First-principles data

PBEsol on HSE06 geometries predicts that Ti_Si–C_i in 4H-SiC (4H polytype, charge -1, spin 1/2, on the quasi-cubic site of Si, about Cs symmetry, nucleus: C with 1 C at 1.38 Å, 2 Si at 1.80 to 1.81 Å and 1 Ti at 2.08 Å, 1.38 Å from the atom with the most spin) has a carbon-13 contact hyperfine coupling of -10.6 MHz, a ¹³C anisotropic hyperfine parameter b (A∥ = a + 2b) of 7.85 MHz and a spin density integrated over the atom's Voronoi cell of 0.074 electrons.
DD-PBE0 on HSE06 geometries gives Ag_C in cubic diamond (C) (charge +1, spin 1, about C3v symmetry, nucleus: C with 3 C at 1.50 Å and 1 Ag at 1.90 Å, 3.03 Å from the atom with the most spin) a carbon-13 contact hyperfine coupling of -4.50 MHz, a ¹³C anisotropic hyperfine parameter b (A∥ = a + 2b) of -3.66 MHz and a spin density integrated over the atom's Voronoi cell of -0.051 electrons.
DD-PBE0 on HSE06 geometries gives C_Al–Zr_Al in α-Al2O3 [R-3c] (charge +1, spin 1/2, about C3 symmetry, nucleus: C with 3 O at 1.39 Å, part of the defect and with the most spin) (remark: this charge is never the stable one) a carbon-13 contact hyperfine coupling of 505 MHz, a ¹³C anisotropic hyperfine parameter b (A∥ = a + 2b) of 77.0 MHz and a spin density integrated over the atom's Voronoi cell of 0.685 electrons.